{"compound": "SrPd2Pt3", "space_group": "P6/mmm", "method": "DFT (r2SCAN)", "average interband dielectric loss factor ε″ over the 800–2500 nm band": 40}
{"compound": "ordered Hf0.5Zr0.5Ge", "space_group": "#26", "method": "DFT (r2SCAN)", "average interband dielectric loss factor ε″ over the 800–2500 nm band": 42}
{"compound": "BaAuSn2Ge", "space_group": "#107", "method": "DFT (r2SCAN)", "average interband dielectric loss factor ε″ over the 800–2500 nm band": 28}
{"compound": "Pd5Bi", "space_group": "#12", "method": "DFT (r2SCAN)", "average interband dielectric loss factor ε″ over the 800–2500 nm band": 59}
{"compound": "Ni2B", "space_group": "I4/mcm", "method": "DFT (r2SCAN)", "average interband dielectric loss factor ε″ over the 800–2500 nm band": 27}
{"compound": "YbIr2Si2", "space_group": "I4/mmm", "method": "DFT (r2SCAN)", "average interband dielectric loss factor ε″ over the 800–2500 nm band": 30}
{"compound": "Rh3Pt4Cu2", "space_group": "#12", "method": "DFT (r2SCAN)", "average interband dielectric loss factor ε″ over the 800–2500 nm band": 91}
{"compound": "Sr4GaBi4", "space_group": "#137", "method": "r2SCAN+rVV10", "average interband dielectric loss factor ε″ over the 800–2500 nm band": 8.2}
{"compound": "ThZr2Sn", "space_group": "Cmcm", "method": "DFT (r2SCAN)", "average interband dielectric loss factor ε″ over the 800–2500 nm band": 34}
{"compound": "HfPd3", "space_group": "#166", "method": "DFT (r2SCAN)", "average interband dielectric loss factor ε″ over the 800–2500 nm band": 15}
{"compound": "Zr2Ti3Ir", "space_group": "#166", "method": "DFT (r2SCAN)", "average interband dielectric loss factor ε″ over the 800–2500 nm band": 44}
{"compound": "Y3AuSe2", "space_group": "Immm", "method": "r2SCAN+rVV10", "average interband dielectric loss factor ε″ over the 800–2500 nm band": 14}
{"compound": "LaPdSi3", "space_group": "#107", "method": "DFT (r2SCAN)", "average interband dielectric loss factor ε″ over the 800–2500 nm band": 30}
{"compound": "ScPd2Al3", "space_group": "#191", "method": "DFT (r2SCAN)", "average interband dielectric loss factor ε″ over the 800–2500 nm band": 28}
{"compound": "V4Ga2CN", "space_group": "#164", "method": "DFT (r2SCAN)", "average interband dielectric loss factor ε″ over the 800–2500 nm band": 31}
{"compound": "Hf2PdAl2", "space_group": "#127", "method": "DFT (r2SCAN)", "average interband dielectric loss factor ε″ over the 800–2500 nm band": 25}
{"compound": "Sc4AsTeSe2", "space_group": "#10", "method": "DFT (r2SCAN)", "average interband dielectric loss factor ε″ over the 800–2500 nm band": 11}
{"compound": "Ti3WB4", "space_group": "#6", "method": "DFT (r2SCAN)", "average interband dielectric loss factor ε″ over the 800–2500 nm band": 27}
{"compound": "VFeRh2", "space_group": "P4/mmm", "method": "DFT (r2SCAN)", "average interband dielectric loss factor ε″ over the 800–2500 nm band": 33}
{"compound": "SrLaNi2", "space_group": "#38", "method": "DFT (r2SCAN)", "average interband dielectric loss factor ε″ over the 800–2500 nm band": 31}
{"compound": "AcRhSbO", "space_group": "#129", "method": "DFT (r2SCAN)", "average interband dielectric loss factor ε″ over the 800–2500 nm band": 5.7}
{"compound": "Ni2Pd3Au", "space_group": "#123", "method": "DFT (r2SCAN)", "average interband dielectric loss factor ε″ over the 800–2500 nm band": 38}
{"compound": "Pt6AuZn5", "space_group": "#71", "method": "DFT (r2SCAN)", "average interband dielectric loss factor ε″ over the 800–2500 nm band": 26}
{"compound": "TbAuSn", "space_group": "#186", "method": "DFT (r2SCAN)", "average interband dielectric loss factor ε″ over the 800–2500 nm band": 12}